crystal	symmetry	system	theory	remark	result
alpha-Al2O3	R-3c	La on Al's site next to interstitial H, in its lowest form at each charge	DD-r²SCAN	not checked against measurements	lowest principal value of the defect elastic dipole, q = +1, Fermi energy at the valence-band maximum (expansion positive) 30.9 eV; intermediate principal double-force moment of the defect (elastic dipole, positive = expansive), charge +1, Fermi level at the top of the valence band 36.9 eV; P1 in the +1 charge state for EF = Ev (elastic dipole principal values ordered P1 ≥ P2 ≥ P3, positive for dilatation of the crystal) 40.5 eV
the aqueous cleavage of the Si-O bond of SiF3-OGa(OH)2(H2O) (a cluster model of a silicate of Ga) by HF2⁻	-	3 further explicit waters, etchant at 1 mol/L, associative path	LC-ωPBE-D3(BJ)/SMD//B3LYP-D4	this method missed its lab check; the change with temperature is unreliable; the metal has fewer neighbors than in many solids, so may react far more easily than its film; the metal may hold too few waters; forms with a further bridge, which can be much lower, were left out	per-bond log10 TST rate (rate in s⁻¹) for 1 M etchant at T = 80 °C 5.6
an extra Ag atom in porous organosilicate glass (SiCOH) with two methyl groups to three Si	-	charge +2, Fermi level at mid-gap, mean over cells' lowest sites	HSE06 on r²SCAN geometries	not checked against measurements; the glass is a bond-switching model; this method may prefer other sites	solution energy relative to a free Ag atom 3.21 eV
the reactant complex of the gas-phase protolysis Ru(acac)2(CO)2 + HCl → Ru(acac)Cl(CO)2 + Hacac	-	singlet; Hacac: acetylacetone (enol), acac: acetylacetonate	ωB97X-D3(BJ)	-	relative entropy at 298 K and 1 bar (vs. separated reactants) -130.1 J/(mol K); Hirshfeld charge of the first reactant fragment 0.08 e
α-cristobalite SiO2(101) surface with 4.9 single silanol groups per nm²	-	band of the Mo-N stretch of N bonded to two C and Mo (3 modes per cell) at the reacting site before the step O-Mo(NMe2)3* → O-MoH(NMe2)2* + MeN=CH2 (earlier: Mo(NMe2)4 binds at O-H and loses NMe2 as HNMe2), simulation cell of 1.6 nm²	PBEsol	-	mean bond length ⟨r⟩ of the stretching bonds 1.936 Å
amorphous Ga-Zn oxide (Ga:Zn = 1:1)	-	O atom (of a hydroxyl; neighbours Ga at 1.86 Å (which has 4 O), Zn at 1.95 Å (4 O); H at 0.973 Å; 0.97 Å from the defect) at interstitial H (charge +1; as a hydroxyl; nearest metals Ga at 2.4 Å, Zn at 2.6 Å, Zn at 2.9 Å, Ga at 3.2 Å and Zn at 3.2 Å)	r²SCAN	not checked against measurements; a learned potential made the glass; includes a lasting rearrangement of the glass; without the cell's charged background, about 0.2 eV higher per unit of positive charge; with the core hole its sign may differ	O 1s binding energy shift in the initial-state approximation, relative to the O mean in the pristine film 0.94 eV; initial-state contribution to the O 1s binding energy shift, referenced to the same atom with no defect present 0.96 eV
cubic diindium trioxide	-	substitutional molybdenum on the indium site neighboring hydrogen at an interstitial site (Mo_In–H_i), In site surrounded by 6 O atoms averaging 2.19 Å away, m_tot(q = +3) = 1 μB, m_tot(q = +2) = 2 μB	HSE06	the pair isn't bound at some charges; such energies were too low in their lab check	E_abs for electron photoemission to the conduction band from q = +2 (vertical) 1.63 eV
amorphous SnO2	-	one H2O molecule, at one cell's lowest site, centred 1.91 Å from the nearest atom of the undisturbed glass, closest contact H to O 1.34 Å	r²SCAN+rVV10	not checked against measurements; a learned potential made the glass; for the intact gas, which may also react with the glass	incorporation energy relative to the isolated gas species (negative if bound) -0.86 eV; zero-point energy (ZPE) contribution to the energy of solution 0.10 eV
amorphous In-Ga-Zn-O (In:Ga:Zn = 1:3:6)	-	O atom (neighbours Ga at 1.85 Å (which has 4 O), Zn at 1.97 Å (3 O), Zn at 2.04 Å (5 O), Zn at 2.21 Å (4 O); 2.92 Å from the defect) at an O vacancy (charge 0; the missing O was bonded to 1 Ga and 3 Zn; nearest metals Ga at 1.6 Å, Zn at 1.6 Å, Zn at 2.1 Å, Zn at 2.4 Å and Ga at 3.4 Å), broadened by 1 eV, energy scale aligned to the experimental peak of ZnO	r²SCAN with a full core hole	such values missed their lab check; a learned potential made the glass	O K-edge absorption onset at a cross section of 0.25 Mb 532.07 eV; O K-edge XAS intensity-weighted average energy (IWAE, 528–548 eV) 538.91 eV; O K-edge NEXAFS peak position (1st of 4) 535.1 eV; O K-edge XAS peak position (peak 2 of 4) 537.7 eV; photon energy at the 3rd of 4 O K-edge absorption maxima 543.2 eV; photon energy of the 4th of 4 absorption maxima at the oxygen K edge 546.4 eV
amorphous In-Ga-Zn oxide (In:Ga:Zn = 2:1:2)	-	Zn atom (bonded to 3 O; to 4 O without the defect; 1.68 Å from the defect) at an O vacancy with one H 3.5 Å away (charge -1; as H on metal; the missing O was bonded to 1 In, 1 Ga and 1 Zn; the metals nearest to the vacant site are Zn at 1.7 Å, In at 1.9 Å, In at 2.4 Å, Zn at 3.3 Å and In at 3.4 Å)	HSE06 on r²SCAN geometries	such values missed their lab check; a learned potential made the glass; it may ionize in a larger cell; metals trap two of the electrons, and in HSE06 such forms are almost never as stable as charge +1	zinc-67 quadrupolar coupling C_Q -21.3 MHz
isolated slab with 12 metal-atom layers built from bulk ferroelectric Pca21 HfO2 in the (011) orientation	-	bulk polarization along c, pristine surfaces	one-shot HSE06 on r²SCAN+rVV10 orbitals and geometries	not checked against measurements; it may have no barrier to the lower form; only metastable; the k-mesh can miss a band edge	ionisation potential at the positive polar surface 3.55 eV; electron affinity χ of the negatively poled surface 4.98 eV; calculated VBM–CBM gap (counting any surface states) 2.08 eV
amorphous In-Ga-Zn-O (In:Ga:Zn = 5:1:3)	-	In atom (with a share of the trapped electrons; neighbours O at 2.17, 2.20, 2.34, 2.41 and 2.56 Å; nearest metal In at 3.03 Å; 1.94 Å from the defect) at an O vacancy (charge 0; the missing O was bonded to 2 In, 1 Ga and 1 Zn; nearest metals In at 1.7 Å, In at 1.9 Å, Zn at 2.6 Å, Ga at 3.2 Å and Ga at 3.3 Å)	HSE06 on r²SCAN geometries	such values missed their lab check, which had only other elements; a learned potential made the glass	quadrupole coupling constant C_Q of ¹¹⁵In -202 MHz; EFG tensor asymmetry 0.66
BH2 adsorbed on Rh(211) already carrying 10.3 B adatoms per square nanometre	-	A = 1.07 nm²	r²SCAN+rVV10//rev-vdW-DF2	the same calculation in rev-vdW-DF2 missed its lab check on clean surfaces; the slab's lower magnetic state isn't used	E_form using BH3 gas and H2 gas as references -2.51 eV; coverage-induced change in adsorption energy from the clean surface (positive if weaker) 0.34 eV
reaction Al(iPr-amd)Cl2* → Al(iPr-amd)Cl* + Cl* on Al-terminated NiAl(100)	-	iPr-amd: N,N'-diisopropylacetamidinate	rev-vdW-DF2	this method puts whole depositions too far uphill	energy change of the surface reaction, each species adsorbed on its own -0.42 eV
gas-phase proton-transfer reaction ZrClI3 + HI → ZrI4 + HCl	-	-	PBE0-D3(BJ)//ωB97X-D3(BJ)	the same calculation in ωB97M-V missed its lab check on activation energies	activation enthalpy ΔH‡ at 298 K for the singlet pathway from isolated reactants 20.6 kJ mol⁻¹
bare In0.5Ga0.5As(110)	-	recoil ejection of In from the surface, kick along the outward normal to the In atom, which has 3 In-As bonds to the surface and lies 0.71 Å below the highest atom, 1.46 nm² cell at 0 K	r²SCAN	on a coarse k-mesh that may miss the band edges	calculated Eg (slab, before recoil) 1.65 eV
ordered GeSe0.25S0.75	P-1	substitutional zirconium on the germanium site (Zr_Ge), ordered alloy, Wyckoff position 2i with 2 S and 1 Se neighbors at an average distance of 2.48 Å	r²SCAN+rVV10 with HSE06 band edges	such peaks were too low in GaN	luminescence band maximum for radiative capture of an electron by the defect with charge +2 0.76 eV
reactant-side complex (gas-phase insertion, WOCl4 + GeH2 → WO(GeH2Cl)Cl3)	-	S = 0	PBE0-D3(BJ)//ωB97X-D3(BJ)	not checked against measurements	enthalpy relative to the separated reactants at 298 K -107.1 kJ mol⁻¹
zinc monoxide	-	substitutional carbon on the oxygen site (C_O), overall spin moment 0 μB when the defect charge is +4, 1 μB when it is +3	HISS	the same atoms are lower as another defect; one charge is never the lowest (negative U); an unsure charge correction	generalized coordinate change ΔQ, charge states +4/+3 6.30 amu^½ Å; largest atomic displacement between the +4 and +3 charge states 0.38 Å
gaseous ScEt2(OH)	-	name: diethyl(hydroxo)scandium	ωB97M-V//ωB97X-D3(BJ)	-	energy of the optimised cation relative to the vertically ionised molecule -0.74 eV
tetragonal (P42/nmc) HfO2 with Ce on 12.5% of the cation sites	-	clamped to the polar phase's (111) plane at +2% biaxial strain, in its own lowest orientation, one quasi-random Hf28Ce4O64 cell	HSE06 on r²SCAN+rVV10 geometries	the same calculation in r2SCAN+rVV10 missed its lab check; the tetragonal cell is distorted, and is tetragonal only on average	energy referenced to the polar Pca21 film 31.3 meV per formula unit
monoclinic zirconium(IV) oxide	P21/c	substitutional palladium on the zirconium site (Pd_Zr), overall spin moment 0 μB when the defect charge is -2, 1 μB when it is -3	DD-r²SCAN	such values missed their lab check	vertical emission energy for radiative capture of an electron by the defect in charge state -2 0.23 eV; E_abs for electron photoemission to the conduction band from q = -3 (vertical) 2.89 eV
the reaction H2O* → OH* + H* on Si/Ti-terminated Ti5Si3(0001)	-	-	harmonic transition-state theory on rev-vdW-DF2	this method missed its lab check on barriers; the program warned about an electronic state	log10 of the forward rate constant in s⁻¹ at 200 °C 10.8; log10 of the forward rate constant in s⁻¹ at 300 °C 11.1; log10 of the forward rate constant in s⁻¹ at 400 °C 11.3; base-10 logarithm of the per-site reverse rate constant in s⁻¹ at 300 °C and unit coverages -13.2; base-10 logarithm of the reactive sticking coefficient at 300 °C 0.0
the gas-phase oxidative addition Ir(acac)(CO)2 + H2S → IrH(acac)(SH)(CO)2	-	acac: acetylacetonate	ωB97X-D3(BJ)	-	Hirshfeld charge at the Ir center of the product 0.21 e
boron monoarsenide	F-43m	triaxial tension, σ1 = σ2 = σ3	r²SCAN	-	stress under hydrostatic tension at 12% mean linear strain 23.1 GPa; stress under hydrostatic tension at 14% mean linear strain 23.7 GPa; stress under hydrostatic tension at 16% mean linear strain 23.8 GPa; stress under hydrostatic tension at 18% mean linear strain 23.6 GPa; stress under hydrostatic tension at 20% mean linear strain 23.1 GPa
bare AlAs (110) surface	-	reaction H2S(g) → SH* + H* (dissociative adsorption; SH goes to the Al atom and H to the As atom) at two bonded surface atoms (bare Al and bare As), simulation cell of area 1.36 nm²	RPBE//r²SCAN+rVV10	r2SCAN+rVV10 missed its lab check on barriers	Ea (from the adsorbed state) 0.85 eV; transition-state energy relative to the separated reactants 0.36 eV; reverse activation energy 1.06 eV
elementary step CHCHCHCHCCH* → CHCHCHCH* + CHC* on HfN(100) with mixed Hf/N termination	-	-	r²SCAN+rVV10//rev-vdW-DF2	not checked against measurements	energy change of the surface reaction, each species adsorbed on its own 0.41 eV
rutile (titanium(IV) oxide)	-	substitutional iron on the titanium site (Fe_Ti)	r²SCAN with HSE06 band edges	less sure for a partly filled d or f shell; a charge may not be stable; the host's gap is unsure; this method missed its lab check	E(+1/0) - E_VBM 0.94 eV; E_CBM - E(+1/0) 2.43 eV; E(0/-1) - E_VBM 1.15 eV; E_CBM - E(0/-1) 2.22 eV
the reaction SiHCl3* → SiHCl2* + Cl* on Si-terminated NiSi2(111) precovered with 5.2 CH2CHCH2 per nm²	-	1.15 nm² cell	rev-vdW-DF2	the layer has a lower arrangement that the search missed; the surface itself rearranges; the search may have missed a lower arrangement of the layer; the barrier may be too low, as DFT didn't follow the whole path	Si–Cl distance in the transition state, breaking bond 2.61 Å; magnitude of the imaginary frequency at the transition state in the rigid-slab approximation 119 cm⁻¹; net Bader charge on the adsorbate in the activated complex -0.54 e; ΔZPE‡ (forward) -0.05 eV
grain boundary diffusion of Al along the Σ3(111)[1-10] symmetric tilt boundary of fcc Ir	-	-	RPBE	the same calculation in r2SCAN missed its lab check	migration energy of the substitutional aluminum–iridium vacancy complex along [1-10] 2.24 eV; migration energy of the substitutional aluminum–iridium vacancy complex along [11-2] 2.24 eV
ordered Hf0.5Zr0.5O2	Pc	substitutional carbon on the oxygen site neighboring substitutional silicon on the hafnium site (C_O–Si_Hf), polar orthorhombic phase, Hf and Zr in alternate (001) planes, charge -1, spin 1/2, on the O site with 2 Hf and 2 Zr at a mean 2.19 Å, about C1 symmetry, nucleus: O with 2 Hf at 2.07 to 2.12 Å and 1 Zr at 2.14 Å, 4.39 Å from the atom with the most spin	PBEsol on HSE06 geometries	this charge is never the stable one	¹⁷O isotropic hyperfine coupling constant -8.11 MHz; axial component of the ¹⁷O hyperfine tensor, (A∥ − A_iso)/2 -2.65 MHz; ¹⁷O NQCC 1.49 MHz; local spin population from Voronoi analysis 0.016 electrons
hydroxylated hexagonal La2O3(0001) surface with 10.0 OH/nm²	-	band of the symmetric Si-C stretch of CH3 bonded to Si (one mode per cell) at the reacting site after the step O-H* + SiMe3(NMe2) → O-SiMe3* + HNMe2, simulation cell of 1.2 nm²	PBEsol	not checked against measurements; one of several forms of this termination; the product may have lower forms	absolute IR intensity A per cell (E-field perpendicular to the surface) 0.4 km/mol